4H-carborundum, diffusion of interstitial Fe, +2 charge state
functional: RPA+ on HSE06's orbitals
remark: At the highest saddle the closed shell isn't the lowest electronic state; If the spin changes on the way, to 4 unpaired electrons, the barrier in r2SCAN could be as low as 2.48 eV; If the spin changes on the way, to 4 unpaired electrons, the barrier in HSE06 could be as low as 2.27 eV; If the spin changes on the way, to 2 unpaired electrons, the barrier in r2SCAN in the smaller cell could be as low as 2.63 eV; this method missed its lab check
hopping barrier within the (0 0 1) plane: 3.31 eV

Ca4Bi2O (I4/mmm, tetragonal), V_Ca center, Wyckoff 4c, x = 0, y = 0.5, z = 0, in the chemical potential limit that most favors the defect
functional: r2SCAN+rVV10 with HSE06 band edges
formation energy in the 0 charge state with the Fermi level at the valence band maximum: 1.70 eV
formation energy in the -1 charge state with the Fermi level at the valence band maximum: 1.70 eV
formation energy in the -2 charge state with the Fermi level at the valence band maximum: 1.74 eV

BaAl4S7 (Pmn2_1, orthorhombic), V_Al center, Wyckoff 4b, (x, y, z) = (0.25, 0.18, 0.42)
functional: r2SCAN with HSE06 band edges
unpaired-electron count n_unp at a net charge of +3: 0.00
unpaired-electron count n_unp at a net charge of +2: 1
unpaired-electron count n_unp at a net charge of +1: 0.00
unpaired-electron count n_unp at a net charge of -1: 0.00
unpaired-electron count n_unp at a net charge of -3: 0.00

MgTeSe (Se content 75.6%) (F-43m, cubic), random mixed crystal
functional: r2SCAN+rVV10
alloy mixing energy E_mix: 11.8 meV atom⁻¹
Ω (regular solution model): 0.128 eV per shared site
crystallographic density Dx: 3.46 g/cc
(V − V_Vegard)/V_Vegard: -0.2 %

BaAgScTe2Se (Cmcm, orthorhombic), V_Te center
functional: r2SCAN+rVV10 with HSE06 band edges
remark: further charges may be stable; By its imaginary polar vibration the perfect crystal would distort at 0 K, and these numbers are for the undistorted form
unpaired-electron count n_unp at a net charge of +2: 0.00
unpaired-electron count n_unp at a net charge of +1: 1
unpaired-electron count n_unp at a net charge of 0: 0.00

gamma-BiB3O6 (P21/c), interstitial O, in the growth that favours it most
functional: r2SCAN with HSE06 band edges
remark: further charges may be stable
formation energy ΔEf with the Fermi level at the center of the bandgap: 2.94 eV

ZnB3O4(OH)3 (100) (P2_1/c, monoclinic), terminated by O over BH, from the bulk band edges
functional: DFT (r2SCAN)
IP: 7.98 eV

YGaF6 (C2/m, monoclinic)
functional: r2SCAN+rVV10
monolayer electron affinity: 2.56 eV
layer thickness z_max − z_min from atomic coordinates: 2.52 Å
bulk interlayer spacing: 3.88 Å
minimum interatomic separation between neighbouring layers: 2.67 Å

ZrSnF6 (P2/c, monoclinic), Sn_i center
functional: r2SCAN+rVV10 with HSE06 band edges
remark: further charges may be stable
E(-1/-2) - E_VBM: 3.98 eV
E_CBM - E(-1/-2): 1.05 eV

monoclinic zirconium(IV) oxide (P2_1/c, monoclinic), diffusion of interstitial Ga, +3 charge state
functional: DFT (r2SCAN)
barrier to migration along the (1 0 0) plane: 2.31 eV
upper limit of the migration energy for three-dimensional diffusion: 2.43 eV

Mg4P6N12Se (100) (I-43m, cubic), terminated by half a layer of P over 2 Mg, from the bulk band edges
functional: DFT (r2SCAN)
electron affinity (EA): 0.79 eV

CaMn(BO3)2 (10-14) (R-3, rhombohedral), terminated by O over O and B, from the bulk band edges
functional: hybrid DFT (HSE06)
IP: 8.33 eV

CuMg2GaS4 (101) (I-42m, tetragonal), terminated by half a layer of Cu over S
functional: DFT (r2SCAN)
azimuthally averaged tensile surface stress: -0.2 N/m

YbRh (Pm-3m), (110) surface, ending in YbRh over YbRh
functional: DFT (r2SCAN)
displacement of surface ytterbium atoms away from the middle of the slab: 0.09 Å
displacement of surface rhodium atoms away from the middle of the slab: -0.21 Å

RbI3 (Pnma), Se on I's site, site 4c at 0.13 0.25 0.54
functional: r2SCAN+rVV10 with HSE06 band edges
zero-phonon line (ZPL) for electron capture at q = 0: 1.53 eV
relaxation energy for electron capture in charge state 0: 0.65 eV
mean phonon energy Eph for capture of an electron by the 0 charge state: 11 meV
lower limit of the Huang-Rhys parameter for electron capture at q = 0: 59.9
classical nonradiative multiphonon (NMP) barrier for electron capture in charge state 0: 0.30 eV
photoluminescence peak energy for radiative recombination of a conduction-band electron with the defect in charge state 0: 0.89 eV

CdIn4P4Se (R3m, rhombohedral), N_Se center, optimal growth conditions for forming the defect
functional: r2SCAN+rVV10 with HSE06 band edges
formation energy ΔEf with the Fermi level at the center of the bandgap: 2.14 eV